Calculated properties

Within r2SCAN on HSE06 geometries, O on N's site next to interstitial H in BN (F-43m) (charge +1, spin 1/2, about C3v symmetry, nucleus: N with 4 B at 1.51 to 1.57 Å, 2.05 Å from the atom with the most spin, mean of 3 alike) (remark: this charge is never the stable one) is found to have a quadrupole coupling eQVzz/h of ¹⁴N of 0.63 MHz and a net spin on the atom (in its Voronoi cell) of 0.036 electrons. Within DD-PBE0 on HSE06 geometries, Ga on Al's site next to Ge on Al's site in wurtzite AlN (P63mc) (charge 0, spin 1/2, about Cs symmetry, nucleus: N with 4 Al at 1.88 to 1.89 Å, 4.8 Å from the atom with the most spin) (remark: this charge is never the stable one) is found to have a quadrupole coupling eQVzz/h of ¹⁴N of -0.15 MHz and a net spin on the atom (in its Voronoi cell) of 0.010 electrons. Fluorine in an interstitial position complexed with a tin dopant on a gallium site in wurtzite GaN (charge +1, spin 1/2, about C1 symmetry, nucleus: N with 3 Ga at 1.89 to 1.95 Å and 1 F at 2.16 Å, with the most spin) was studied in r2SCAN on HSE06 geometries, where its quadrupole coupling eQVzz/h of ¹⁴N equals 3.86 MHz and its net spin on the atom (in its Voronoi cell) equals 0.791 electrons.